Relaxed structures from a DFT study of Bi on Zn's site in MgZn3Se4 (P-43m)

They can include metastable forms and reference structures, such as a clean host or a free molecule. Learned potentials proposed many of the starting structures, and made any amorphous part.

A periodic cell (BiMg12Se48Zn35, charge +2, atomic moments summing to 0.7 μB), relaxed in r2SCAN:
96
Lattice="5.7376 11.4751 5.7376 5.7376 5.7376 -11.4751 -5.7376 11.4751 -5.7376" pbc="T T T"
Se 4.241 12.957 -12.969
Se 1.463 15.733 -12.948
Zn 2.875 14.346 -11.474
Mg 0.056 17.125 -11.381
Zn 2.977 19.999 -11.355
Se 4.091 10.158 -10.167
Se 7.202 12.949 -10.008
Se 1.445 12.959 -10.031
Se -1.496 15.72 -9.985
Se 4.269 15.737 -10.016
Se 1.472 18.669 -9.978
Se 4.297 21.502 -9.976
Bi 5.738 8.61 -8.608
Zn 0.003 14.341 -8.602
Zn 5.734 14.358 -8.612
Zn 2.884 17.181 -8.592
Zn 5.738 20.046 -8.605
Zn 0.007 20.078 -8.573
Zn 2.866 22.956 -8.581
Zn 5.731 25.796 -8.611
Zn 2.779 11.575 -8.537
Se 1.464 9.994 -7.211
Se -1.448 12.916 -7.23
Se 4.276 12.952 -7.204
Se 1.468 15.728 -7.209
Se 7.204 15.741 -7.214
Se 4.271 18.665 -7.21
Se 1.476 21.477 -7.201
Se 7.185 21.491 -7.232
Se 4.269 24.425 -7.199
Se 4.108 7.045 -7.05
Se 7.383 10.152 -7.044
Zn 8.589 14.345 -5.753
Zn -2.767 14.407 -5.833
Zn 8.504 19.992 -5.843
Mg 0.01 11.473 -5.735
Zn 2.855 14.341 -5.727
Mg 0.019 17.208 -5.745
Mg 5.72 17.187 -5.745
Zn 2.876 20.066 -5.749
Mg 5.721 22.941 -5.744
Zn 2.857 25.794 -5.727
Zn 2.779 8.666 -5.631
Mg 5.69 11.55 -5.648
Se -4.1 12.783 -4.419
Se -1.448 9.98 -4.291
Se 1.471 12.929 -4.269
Se -1.451 15.737 -4.265
Se 4.265 15.727 -4.27
Se 10.005 15.732 -4.27
Se 1.48 18.669 -4.282
Se 7.187 18.668 -4.27
Se 4.273 21.468 -4.28
Se 1.443 7.18 -4.246
Se 4.273 9.996 -4.248
Se 7.225 12.964 -4.245
Zn 2.876 5.737 -2.855
Zn 0.004 8.606 -2.859
Zn 2.856 11.468 -2.852
Zn 0.035 14.339 -2.863
Zn 5.707 14.33 -2.859
Zn 8.503 17.105 -2.928
Zn 2.866 17.199 -2.88
Zn -2.77 17.311 -2.934
Zn 0.021 20.072 -2.902
Zn 5.709 20.073 -2.869
Zn 2.874 22.934 -2.896
Zn -2.764 11.375 -2.795
Se 1.462 4.258 -1.477
Se 4.273 7.193 -1.464
Se 1.469 9.991 -1.467
Se -1.445 12.937 -1.461
Se 4.263 12.924 -1.465
Se 1.479 15.736 -1.469
Se -1.436 18.704 -1.454
Se 4.267 18.667 -1.477
Se 1.497 21.456 -1.495
Se 7.176 15.714 -1.444
Mg 0.044 5.816 -0.084
Zn 2.881 8.602 -0.011
Mg 0.022 11.457 0.011
Mg 5.734 11.46 -0.001
Zn 2.868 14.325 -0.005
Mg 0.022 17.204 -0.005
Mg 5.712 17.205 0.002
Zn 2.871 20.055 -0.011
Se 4.271 9.989 1.463
Se 1.472 12.935 1.468
Se 7.198 12.928 1.471
Se 4.262 15.73 1.467
Se 1.467 18.684 1.466
Zn 2.867 11.452 2.844
Zn 5.733 14.336 2.846
Zn 2.868 17.205 2.841
Se 4.269 12.929 4.25
Mg 5.69 11.382 5.648

A periodic cell (BiMg6Se24Zn17, charge -1), relaxed in r2SCAN:
48
Lattice="-5.7376 -5.7376 5.7376 -5.7376 5.7376 5.7376 -5.7376 0 -11.4751" pbc="T T T"
Mg -5.881 0.151 -11.312
Se -7.543 1.188 -6.947
Zn -8.473 -2.814 -5.722
Mg -5.687 -0.008 -5.732
Mg -11.452 0.087 -5.733
Zn -8.699 2.945 -5.679
Se -9.609 -4.52 -4.447
Se -7.125 -1.442 -4.221
Se -9.998 1.484 -4.202
Bi -11.964 -3.357 -3.386
Zn -2.882 -0.025 -2.934
Zn -11.469 2.866 -2.862
Zn -8.521 0.044 -2.796
Zn -14.46 0.114 -2.743
Se -4.25 -1.454 -1.464
Se -12.88 1.482 -1.455
Se -7.12 1.543 -1.473
Se -9.963 4.287 -1.491
Se -7.128 -4.266 -1.414
Se -9.841 -1.372 -1.431
Zn -8.548 -2.771 -0.02
Mg -11.363 -0.009 -0.029
Mg -5.73 0.02 -0.009
Zn -8.588 2.87 -0.013
Se -9.945 -4.258 1.4
Se -12.843 -1.514 1.42
Se -7.188 4.278 1.433
Se -1.52 -1.519 1.516
Se -7.172 -1.417 1.491
Se -9.975 1.498 1.48
Se -4.311 1.468 1.506
Zn -11.395 -2.882 2.806
Zn -5.821 -2.867 2.895
Zn -14.138 -0.07 2.925
Zn -3.018 -0.126 2.879
Zn -8.595 0.011 2.877
Zn -11.447 2.859 2.893
Zn -5.739 2.925 2.879
Se -7.272 -4.302 4.204
Se -9.996 -1.488 4.22
Se -7.202 1.518 4.249
Se -4.369 4.335 4.34
Se -4.365 -1.573 4.366
Mg -11.398 -0.022 5.742
Zn -8.59 -2.944 5.757
Zn -8.614 2.852 5.752
Se -7.542 -1.11 6.985
Se -10.073 1.537 7.242

A periodic cell (BiMg6Se24Zn17, charge +2, net moment 1 μB), relaxed in HSE06 with forces of up to 0.11 eV/Å left:
48
Lattice="-5.7376 -5.7376 5.7376 -5.7376 5.7376 5.7376 -5.7376 0 -11.4751" pbc="T T T"
Se -7.351 1.313 -7.061
Zn -8.525 -2.804 -5.818
Mg -5.67 -0.076 -5.652
Zn -8.691 2.934 -5.658
Se -9.864 -4.425 -4.413
Se -10.03 1.455 -4.253
Se -7.209 -1.489 -4.246
Bi -11.477 -2.888 -2.87
Zn -2.87 -0.027 -2.87
Zn -8.509 0.091 -2.917
Zn -11.476 2.885 -2.87
Zn -5.719 2.86 -2.858
Se -7.192 -4.265 -1.464
Se -4.274 -1.455 -1.458
Se -12.922 1.456 -1.485
Se -10.015 4.259 -1.463
Se -7.184 1.492 -1.446
Se -9.866 -1.333 -1.326
Mg -5.734 -0.002 -0.007
Zn -8.598 2.875 0.014
Zn -8.51 -2.94 0.103
Mg -11.514 0.083 0.086
Se -10.004 -4.274 1.483
Se -12.923 -1.485 1.463
Se -7.188 -1.441 1.483
Se -9.992 1.488 1.48
Se -4.285 1.472 1.464
Se -7.204 4.282 1.457
Zn -2.96 -0.087 2.778
Zn -5.774 2.865 2.84
Zn -5.757 -2.878 2.857
Zn -8.608 0.005 2.869
Zn -11.441 2.866 2.897
Zn -14.257 -0.087 2.96
Se -4.271 4.249 4.246
Se -7.209 -4.275 4.253
Se -4.294 -1.483 4.277
Se -10.027 -1.441 4.255
Se -7.224 1.487 4.257
Zn -8.704 -2.943 5.632
Mg -11.482 -0.003 5.745
Mg -5.705 0.082 5.654
Zn -8.618 2.876 5.721
Mg -5.808 5.661 5.655
Se -7.352 -1.334 7.066
Se -10.031 1.491 7.183
Se -7.202 4.258 7.202
Zn -8.707 0.091 8.655

A periodic cell (BiMg6Se24Zn17, charge +1), relaxed in HSE06:
48
Lattice="-5.7376 -5.7376 5.7376 -5.7376 5.7376 5.7376 -5.7376 0 -11.4751" pbc="T T T"
Se -7.39 1.276 -7.021
Zn -8.538 -2.836 -5.791
Mg -5.705 -0.068 -5.65
Zn -8.691 2.901 -5.67
Se -9.838 -4.463 -4.438
Se -7.222 -1.488 -4.224
Se -10.045 1.465 -4.231
Bi -11.481 -2.864 -2.86
Zn -2.879 -0.015 -2.857
Zn -8.528 0.091 -2.879
Zn -11.484 2.897 -2.861
Zn -5.73 -2.858 -2.817
Se -7.212 -4.266 -1.451
Se -12.922 1.465 -1.49
Se -7.173 1.52 -1.45
Se -10.014 4.279 -1.462
Se -4.284 -1.442 -1.441
Se -9.826 -1.28 -1.269
Mg -5.753 0.014 0.01
Zn -8.606 2.889 0.008
Zn -8.521 -2.892 0.099
Mg -11.499 0.086 0.082
Se -12.918 -1.498 1.448
Se -9.998 -4.272 1.475
Se -1.482 -1.459 1.48
Se -7.187 -1.427 1.52
Se -10.006 1.522 1.498
Se -4.283 1.474 1.47
Se -7.214 4.295 1.463
Zn -2.97 -0.076 2.836
Zn -5.766 2.879 2.837
Zn -11.449 -2.866 2.86
Zn -5.779 -2.866 2.899
Zn -14.261 -0.08 2.918
Zn -8.617 0.035 2.878
Se -10.045 -1.425 4.24
Se -4.273 4.249 4.242
Se -7.232 -4.272 4.284
Se -4.312 -1.496 4.31
Se -7.228 1.523 4.259
Zn -8.708 -2.889 5.657
Mg -5.734 0.088 5.675
Zn -8.629 2.888 5.748
Mg -5.788 5.669 5.672
Mg -11.482 0.013 5.751
Se -7.403 -1.282 7.03
Se -10.059 1.518 7.209
Zn -8.702 0.089 8.635

A periodic cell (BiMg6Se24Zn17, net moment 1 μB), relaxed in HSE06 with forces of up to 0.18 eV/Å left:
48
Lattice="-5.7376 -5.7376 5.7376 -5.7376 5.7376 5.7376 -5.7376 0 -11.4751" pbc="T T T"
Se -7.541 1.234 -7.014
Zn -8.541 -2.805 -5.816
Mg -5.739 0.003 -5.733
Zn -8.733 2.928 -5.713
Se -9.772 -4.522 -4.543
Se -7.202 -1.458 -4.256
Se -10.075 1.487 -4.263
Zn -2.898 -0.004 -2.868
Zn -8.524 0.145 -2.936
Zn -11.497 2.9 -2.873
Zn -5.747 -2.843 -2.833
Bi -11.11 -3.227 -2.493
Se -7.227 -4.258 -1.47
Se -12.945 1.483 -1.525
Se -7.16 1.56 -1.48
Se -10.018 4.294 -1.485
Se -4.304 -1.435 -1.44
Se -9.738 -1.137 -1.23
Mg -0.094 -0.04 -0.068
Mg -5.79 0.022 -0.007
Mg -11.52 0.117 0.041
Zn -8.62 2.898 -0.006
Zn -8.524 -2.833 0.079
Se -9.992 -4.262 1.442
Se -12.886 -1.521 1.405
Se -4.326 1.487 1.434
Se -7.168 -1.426 1.546
Se -1.514 -1.441 1.482
Se -10.018 1.53 1.493
Se -7.222 4.298 1.462
Zn -11.407 -2.845 2.848
Zn -3.053 -0.071 2.819
Zn -5.781 -2.895 2.925
Zn -14.248 -0.091 2.856
Zn -8.617 0.047 2.886
Zn -5.771 2.868 2.851
Se -7.285 -4.257 4.289
Se -4.363 -1.489 4.326
Se -10.028 -1.416 4.259
Se -7.224 1.508 4.288
Mg -11.496 0.021 5.739
Zn -8.643 2.886 5.75
Zn -8.641 -2.797 5.759
Mg -5.827 0.002 5.775
Se -7.261 -1.451 7.215
Se -10.07 1.506 7.209
Zn -8.645 0.016 8.546
Se -10.056 -1.446 9.961

A periodic cell (BiMg6Se24Zn17, charge -1), relaxed in HSE06:
48
Lattice="-5.7376 -5.7376 5.7376 -5.7376 5.7376 5.7376 -5.7376 0 -11.4751" pbc="T T T"
Se -7.522 1.219 -7.037
Zn -8.556 -2.786 -5.782
Mg -5.659 0.075 -5.776
Zn -8.716 2.915 -5.766
Se -9.727 -4.503 -4.454
Se -7.161 -1.416 -4.286
Se -10.077 1.517 -4.295
Se -4.243 1.39 -4.147
Zn -8.497 0.193 -2.981
Zn -11.487 2.902 -2.862
Zn -5.734 -2.8 -2.841
Zn -2.842 -0.036 -2.757
Bi -10.979 -3.203 -2.331
Se -12.967 1.512 -1.516
Se -7.13 1.584 -1.477
Se -9.973 4.282 -1.499
Se -4.316 -1.432 -1.384
Se -9.619 -0.973 -1.184
Zn -8.977 -3.242 -0.338
Mg -0.048 0.002 0.006
Mg -11.495 0.151 0.015
Zn -8.611 2.883 -0.001
Mg -5.886 -0.033 0.056
Se -12.831 -1.561 1.34
Se -4.357 1.468 1.43
Se -7.319 -1.549 1.453
Se -1.512 -1.445 1.485
Se -10.01 1.551 1.514
Se -7.22 4.297 1.485
Zn -14.16 -0.145 2.828
Zn -3.058 -0.069 2.819
Zn -8.57 0.003 2.831
Zn -11.383 -2.825 2.866
Zn -5.869 -2.802 2.902
Zn -5.758 2.873 2.864
Se -12.87 1.409 4.223
Se -4.38 -1.481 4.331
Se -10.027 -1.385 4.261
Se -7.238 1.517 4.267
Se -7.25 -4.243 4.351
Zn -8.675 -2.787 5.759
Mg -11.461 0.023 5.793
Mg -5.858 0.014 5.773
Zn -8.649 2.867 5.76
Se -7.354 -1.382 7.169
Se -10.099 1.563 7.25
Zn -8.672 0.053 8.537
Se -10.065 -1.418 9.977

A periodic cell (BiMg6Se24Zn17, net moment 1 μB), relaxed in HSE06:
48
Lattice="-5.7376 -5.7376 5.7376 -5.7376 5.7376 5.7376 -5.7376 0 -11.4751" pbc="T T T"
Zn -8.654 -0.02 -8.537
Se -7.255 1.42 -7.195
Se -10.04 -1.499 -7.135
Zn -8.528 -2.88 -5.782
Zn -8.628 2.805 -5.769
Mg -5.792 0.003 -5.74
Se -9.777 -4.564 -4.485
Se -4.275 1.423 -4.267
Se -7.214 -1.477 -4.238
Se -10.022 1.458 -4.249
Bi -11.1 -2.453 -3.229
Zn -8.524 0.09 -2.858
Zn -11.462 2.881 -2.885
Zn -5.745 -2.846 -2.823
Zn -2.892 -0.024 -2.841
Se -7.22 -4.275 -1.454
Se -12.907 1.444 -1.516
Se -4.297 -1.455 -1.419
Se -7.151 1.535 -1.444
Se -10.032 4.264 -1.437
Se -9.733 -1.204 -1.143
Mg -5.785 -0.009 0.028
Zn -8.617 2.875 0.015
Zn -8.526 -2.92 0.128
Mg -11.524 0.069 0.098
Se -12.935 -1.539 1.435
Se -1.52 -1.479 1.514
Se -4.317 1.429 1.494
Se -10.019 1.516 1.515
Se -7.225 4.286 1.474
Se -7.199 -1.442 1.564
Zn -11.446 -2.869 2.83
Zn -5.769 2.868 2.85
Zn -14.27 -0.126 2.924
Zn -8.624 0.04 2.909
Zn -5.785 -2.853 2.955
Se -10.073 -1.434 4.235
Se -7.256 -4.282 4.313
Se -7.222 1.51 4.288
Se -4.315 4.235 4.276
Zn -8.769 -2.921 5.685
Mg -5.767 0.026 5.745
Mg -5.825 5.648 5.718
Mg -11.496 0.007 5.756
Zn -8.64 2.865 5.775
Se -7.569 -1.241 6.991
Se -10.109 1.526 7.232
Zn -8.759 0.077 8.668

A periodic cell (BiMg6Se24Zn17, charge +3), relaxed in HSE06:
48
Lattice="-5.7376 -5.7376 5.7376 -5.7376 5.7376 5.7376 -5.7376 0 -11.4751" pbc="T T T"
Se -7.313 1.37 -7.105
Zn -8.515 -2.754 -5.843
Mg -5.638 -0.079 -5.645
Zn -8.7 2.982 -5.634
Se -9.9 -4.369 -4.369
Se -7.203 -1.481 -4.255
Se -10.022 1.46 -4.267
Zn -8.489 0.111 -2.952
Bi -11.475 -2.864 -2.87
Zn -2.868 -0.028 -2.87
Zn -11.475 2.886 -2.87
Zn -5.723 2.859 -2.828
Se -7.18 -4.257 -1.474
Se -4.268 -1.456 -1.465
Se -12.933 1.462 -1.471
Se -10.015 4.242 -1.459
Se -9.9 -1.38 -1.371
Se -7.202 1.479 -1.44
Mg -5.732 -0.009 -0.013
Zn -8.593 2.872 0.028
Zn -8.49 -2.992 0.125
Mg -11.531 0.087 0.101
Se -10.014 -4.266 1.5
Se -12.927 -1.47 1.487
Se -7.201 -1.443 1.462
Se -9.981 1.47 1.477
Se -4.297 1.479 1.473
Se -7.209 4.279 1.465
Zn -2.971 -0.102 2.726
Zn -5.754 -2.877 2.826
Zn -8.608 -0.009 2.869
Zn -11.42 2.868 2.882
Zn -5.794 2.866 2.854
Zn -14.243 -0.102 3.013
Se -7.197 -4.267 4.237
Se -4.29 -1.467 4.253
Se -10.015 -1.444 4.277
Se -7.235 1.47 4.261
Se -4.277 4.257 4.255
Zn -8.725 -2.997 5.608
Mg -5.691 0.085 5.641
Mg -5.839 5.658 5.649
Zn -8.623 2.873 5.707
Mg -11.485 -0.008 5.751
Se -7.32 -1.382 7.112
Se -10.014 1.48 7.177
Se -7.201 4.241 7.198
Zn -8.729 0.112 8.69

A periodic cell (BiMg6Se24Zn17, charge -3), relaxed in HSE06:
48
Lattice="-5.7376 -5.7376 5.7376 -5.7376 5.7376 5.7376 -5.7376 0 -11.4751" pbc="T T T"
Se -7.426 1.348 -7.279
Zn -8.576 -2.966 -5.757
Mg -5.735 0.189 -5.834
Zn -8.574 2.899 -5.83
Mg -11.454 5.639 -5.743
Se -9.968 -4.393 -4.431
Se -7.156 -1.429 -4.395
Se -10.063 1.537 -4.363
Se -4.287 1.307 -4.061
Zn -8.341 0.342 -3.123
Zn -5.809 -2.855 -2.89
Zn -11.496 2.88 -2.867
Zn -2.936 -0.129 -2.674
Bi -10.91 -2.447 -1.793
Se -7.028 1.868 -1.556
Se -7.217 -4.306 -1.476
Se -12.888 1.419 -1.513
Se -10.062 4.326 -1.486
Se -4.429 -1.528 -1.336
Se -8.885 -0.616 -1.052
Mg -11.346 -0.177 -0.16
Zn -8.932 -3.095 -0.108
Mg -6.244 -0.118 -0.125
Zn -8.675 2.891 -0.038
Se -4.498 1.318 1.319
Se -12.968 -1.405 1.413
Se -1.541 -1.501 1.452
Se -10.068 1.489 1.464
Se -7.28 4.262 1.517
Se -7.304 -1.644 1.62
Zn -11.322 -2.632 2.718
Zn -3.063 -0.056 2.788
Zn -14.371 0.018 2.797
Zn -8.578 0.048 2.843
Zn -5.747 2.805 2.807
Zn -5.821 -2.93 3.007
Se -4.305 4.234 4.174
Se -4.32 -1.53 4.32
Se -9.99 -1.34 4.287
Se -7.213 1.488 4.303
Se -7.277 -4.362 4.392
Zn -8.737 -2.886 5.764
Mg -5.824 -0.089 5.792
Mg -11.549 -0.004 5.772
Zn -8.701 2.803 5.787
Se -7.305 -1.562 7.156
Se -10.09 1.435 7.279
Zn -8.56 -0.06 8.538

A periodic cell (BiMg6Se24Zn17, charge -2, net moment 1 μB), relaxed in HSE06:
48
Lattice="-5.7376 -5.7376 5.7376 -5.7376 5.7376 5.7376 -5.7376 0 -11.4751" pbc="T T T"
Se -10.056 -1.533 -7.137
Se -7.538 1.224 -7.149
Mg -5.697 0.139 -5.817
Zn -8.678 2.865 -5.789
Zn -8.564 -2.916 -5.732
Mg -11.456 5.731 -5.704
Se -9.942 -4.322 -4.34
Se -7.141 -1.425 -4.345
Se -10.089 1.503 -4.297
Se -4.251 1.374 -4.123
Zn -8.433 0.222 -3.042
Zn -5.759 -2.816 -2.869
Zn -11.503 2.898 -2.849
Zn -2.889 -0.078 -2.737
Bi -11.156 -2.644 -1.869
Se -12.924 1.443 -1.511
Se -7.084 1.705 -1.539
Se -10.005 4.316 -1.51
Se -4.364 -1.472 -1.362
Se -9.135 -0.802 -1.001
Zn -9.011 -3.273 -0.365
Mg -11.372 -0.016 -0.117
Mg -6.029 -0.059 -0.005
Zn -8.642 2.887 -0.031
Se -12.899 -1.482 1.337
Se -4.42 1.416 1.376
Se -1.513 -1.474 1.456
Se -10.034 1.528 1.49
Se -7.248 4.279 1.49
Se -7.252 -1.585 1.58
Zn -14.297 -0.035 2.739
Zn -11.367 -2.718 2.79
Zn -3.085 -0.102 2.769
Zn -8.548 0.03 2.831
Zn -5.748 2.859 2.847
Zn -5.813 -2.877 2.977
Se -12.905 1.394 4.201
Se -10.012 -1.35 4.257
Se -7.217 1.512 4.287
Se -7.255 -4.322 4.36
Zn -8.71 -2.851 5.713
Mg -11.503 0.013 5.781
Mg -5.825 -0.044 5.752
Zn -8.668 2.835 5.773
Se -7.326 -1.492 7.107
Se -10.075 1.485 7.264
Zn -8.593 -0.034 8.523
Se -10.044 -1.45 9.961

A periodic cell (BiMg6Se24Zn17, charge +3), relaxed in DD-RSH-CAM:
48
Lattice="-5.7376 -5.7376 5.7376 -5.7376 5.7376 5.7376 -5.7376 0 -11.4751" pbc="T T T"
Se -7.294 1.371 -7.11
Zn -8.515 -2.759 -5.842
Mg -5.635 -0.078 -5.645
Zn -8.701 2.977 -5.635
Se -9.919 -4.369 -4.365
Se -7.194 -1.474 -4.264
Se -10.028 1.447 -4.275
Se -12.93 4.248 -4.281
Zn -8.489 0.109 -2.951
Bi -11.475 -2.866 -2.87
Zn -2.868 -0.023 -2.87
Zn -11.475 2.88 -2.869
Zn -5.725 2.863 -2.823
Se -7.17 -4.26 -1.471
Se -4.275 -1.445 -1.458
Se -12.926 1.449 -1.464
Se -10.024 4.249 -1.454
Se -9.921 -1.386 -1.374
Se -7.198 1.47 -1.431
Mg -5.731 -0.007 -0.011
Zn -8.593 2.873 0.028
Zn -8.492 -2.993 0.122
Mg -11.532 0.085 0.101
Se -10.025 -4.268 1.494
Se -12.923 -1.464 1.479
Se -7.197 -1.434 1.45
Se -9.987 1.461 1.466
Se -4.306 1.476 1.47
Se -7.202 4.29 1.457
Zn -2.971 -0.099 2.726
Zn -5.752 -2.873 2.821
Zn -8.608 -0.008 2.869
Zn -11.417 2.87 2.88
Zn -5.797 2.868 2.856
Zn -14.244 -0.099 3.013
Se -7.187 -4.27 4.243
Se -4.294 -1.461 4.261
Se -10.019 -1.435 4.289
Se -7.228 1.461 4.272
Se -4.285 4.263 4.265
Zn -8.724 -2.998 5.611
Mg -5.69 0.082 5.641
Mg -5.842 5.658 5.649
Mg -11.486 -0.006 5.75
Zn -8.623 2.875 5.708
Se -7.299 -1.389 7.115
Se -10.018 1.471 7.167
Zn -8.729 0.109 8.689

A periodic cell (BiMg6Se24Zn17, charge +2, net moment 1 μB), relaxed in DD-RSH-CAM:
48
Lattice="-5.7376 -5.7376 5.7376 -5.7376 5.7376 5.7376 -5.7376 0 -11.4751" pbc="T T T"
Se -7.341 1.31 -7.058
Zn -8.522 -2.803 -5.82
Mg -5.669 -0.077 -5.651
Zn -8.693 2.935 -5.656
Se -9.873 -4.429 -4.417
Se -7.202 -1.484 -4.25
Se -10.035 1.446 -4.259
Bi -11.476 -2.877 -2.869
Zn -2.87 -0.022 -2.869
Zn -8.509 0.092 -2.917
Zn -11.476 2.882 -2.869
Zn -5.718 2.862 -2.854
Se -7.187 -4.27 -1.461
Se -4.278 -1.446 -1.452
Se -12.917 1.447 -1.479
Se -10.021 4.264 -1.458
Se -7.181 1.485 -1.44
Se -9.878 -1.335 -1.324
Mg -5.735 -0.001 -0.006
Zn -8.597 2.876 0.014
Zn -8.51 -2.944 0.103
Mg -11.514 0.079 0.085
Se -10.013 -4.278 1.477
Se -12.916 -1.481 1.457
Se -7.185 -1.433 1.475
Se -9.998 1.482 1.473
Se -4.29 1.467 1.461
Se -7.201 4.29 1.451
Zn -2.962 -0.089 2.778
Zn -5.776 2.867 2.839
Zn -5.758 -2.876 2.853
Zn -8.608 0.009 2.868
Zn -11.439 2.867 2.897
Zn -14.254 -0.089 2.96
Se -7.2 -4.279 4.259
Se -4.3 -1.479 4.283
Se -10.031 -1.432 4.263
Se -7.218 1.482 4.264
Se -4.278 4.254 4.251
Zn -8.705 -2.945 5.632
Mg -11.482 -0.001 5.745
Mg -5.705 0.079 5.655
Zn -8.618 2.877 5.721
Mg -5.81 5.66 5.654
Se -7.34 -1.336 7.064
Se -10.034 1.485 7.177
Se -7.196 4.263 7.197
Zn -8.707 0.092 8.656

A periodic cell (BiMg6Se24Zn17, charge +1), relaxed in DD-RSH-CAM:
48
Lattice="-5.7376 -5.7376 5.7376 -5.7376 5.7376 5.7376 -5.7376 0 -11.4751" pbc="T T T"
Se -7.38 1.271 -7.017
Zn -8.537 -2.837 -5.791
Mg -5.705 -0.067 -5.65
Zn -8.691 2.9 -5.671
Se -9.847 -4.467 -4.442
Se -7.216 -1.483 -4.23
Se -10.052 1.458 -4.238
Bi -11.479 -2.866 -2.86
Zn -2.879 -0.014 -2.857
Zn -8.529 0.092 -2.88
Zn -11.485 2.897 -2.861
Zn -5.73 -2.858 -2.817
Se -12.915 1.457 -1.484
Se -10.021 4.285 -1.456
Se -7.206 -4.272 -1.446
Se -4.291 -1.435 -1.434
Se -7.166 1.513 -1.443
Se -9.836 -1.277 -1.267
Mg -5.753 0.014 0.011
Zn -8.606 2.888 0.007
Zn -8.521 -2.891 0.098
Mg -11.498 0.085 0.081
Se -12.911 -1.492 1.44
Se -10.005 -4.279 1.468
Se -1.475 -1.453 1.474
Se -7.181 -1.419 1.513
Se -10.013 1.516 1.49
Se -4.289 1.469 1.465
Se -7.208 4.302 1.456
Zn -2.97 -0.074 2.837
Zn -5.767 2.879 2.836
Zn -11.449 -2.865 2.86
Zn -5.779 -2.866 2.899
Zn -14.261 -0.079 2.918
Zn -8.617 0.038 2.878
Se -10.051 -1.416 4.247
Se -4.28 4.254 4.249
Se -7.225 -4.278 4.291
Se -4.319 -1.489 4.317
Se -7.222 1.517 4.266
Zn -8.707 -2.888 5.658
Mg -5.735 0.087 5.676
Zn -8.629 2.888 5.749
Mg -5.788 5.67 5.673
Mg -11.483 0.013 5.751
Se -7.392 -1.28 7.027
Se -10.065 1.511 7.202
Zn -8.701 0.088 8.636

A periodic cell (BiMg6Se24Zn17, net moment 1 μB), relaxed in DD-RSH-CAM:
48
Lattice="-5.7376 -5.7376 5.7376 -5.7376 5.7376 5.7376 -5.7376 0 -11.4751" pbc="T T T"
Se -7.538 1.226 -7.007
Zn -8.544 -2.801 -5.815
Mg -5.74 -0.001 -5.731
Zn -8.733 2.933 -5.712
Se -9.782 -4.528 -4.557
Se -7.195 -1.456 -4.257
Se -10.082 1.484 -4.27
Zn -2.901 -0.003 -2.87
Zn -8.525 0.147 -2.939
Zn -11.496 2.901 -2.871
Zn -5.747 -2.845 -2.828
Bi -11.08 -3.248 -2.464
Se -7.225 -4.264 -1.464
Se -12.942 1.478 -1.515
Se -7.156 1.554 -1.474
Se -10.024 4.3 -1.478
Se -4.308 -1.429 -1.435
Se -9.748 -1.123 -1.227
Mg -5.79 0.023 -0.009
Mg -11.519 0.12 0.045
Zn -8.622 2.896 -0.008
Zn -8.532 -2.833 0.073
Se -10.001 -4.269 1.434
Se -12.88 -1.512 1.402
Se -4.332 1.483 1.426
Se -7.164 -1.421 1.534
Se -1.507 -1.438 1.475
Se -10.022 1.528 1.491
Se -7.22 4.302 1.454
Zn -3.054 -0.071 2.814
Zn -5.774 2.867 2.849
Zn -5.781 -2.897 2.92
Zn -11.405 -2.845 2.85
Zn -14.254 -0.086 2.856
Zn -8.616 0.048 2.882
Se -7.281 -4.264 4.292
Se -4.371 -1.482 4.328
Se -10.031 -1.405 4.268
Se -7.22 1.502 4.293
Mg -11.498 0.023 5.739
Zn -8.643 2.885 5.748
Mg -5.833 5.696 5.664
Zn -8.639 -2.798 5.759
Mg -5.825 0.005 5.773
Se -7.248 -1.448 7.215
Se -10.07 1.498 7.2
Zn -8.642 0.018 8.552
Se -10.063 -1.443 9.963

A periodic cell (BiMg6Se24Zn17, charge -1), relaxed in DD-RSH-CAM with forces of up to 0.10 eV/Å left:
48
Lattice="-5.7376 -5.7376 5.7376 -5.7376 5.7376 5.7376 -5.7376 0 -11.4751" pbc="T T T"
Se -7.512 1.213 -7.036
Zn -8.563 -2.782 -5.781
Mg -5.659 0.074 -5.775
Zn -8.714 2.918 -5.77
Se -9.738 -4.507 -4.458
Se -7.154 -1.411 -4.294
Se -10.084 1.511 -4.307
Se -4.248 1.381 -4.151
Zn -8.497 0.195 -2.985
Zn -11.487 2.9 -2.861
Zn -5.735 -2.798 -2.836
Zn -2.838 -0.039 -2.756
Bi -10.98 -3.208 -2.332
Se -12.965 1.507 -1.505
Se -7.123 1.576 -1.47
Se -9.982 4.287 -1.491
Se -4.321 -1.426 -1.374
Se -9.635 -0.969 -1.187
Zn -8.953 -3.22 -0.315
Mg -0.048 0.003 0.006
Mg -11.495 0.153 0.015
Zn -8.612 2.879 -0.001
Mg -5.89 -0.036 0.053
Se -12.825 -1.552 1.332
Se -7.322 -1.553 1.433
Se -4.366 1.459 1.418
Se -1.503 -1.441 1.477
Se -10.018 1.546 1.511
Se -7.213 4.302 1.474
Zn -14.164 -0.14 2.833
Zn -3.058 -0.068 2.814
Zn -8.573 -0.001 2.825
Zn -11.382 -2.823 2.865
Zn -5.872 -2.804 2.9
Zn -5.758 2.873 2.862
Se -12.861 1.405 4.235
Se -4.39 -1.471 4.335
Se -10.031 -1.378 4.27
Se -7.233 1.508 4.268
Se -7.244 -4.25 4.357
Zn -8.672 -2.789 5.763
Mg -11.459 0.024 5.794
Mg -5.86 0.014 5.773
Zn -8.647 2.862 5.761
Se -7.338 -1.382 7.17
Se -10.104 1.556 7.247
Zn -8.667 0.052 8.541
Se -10.073 -1.409 9.981
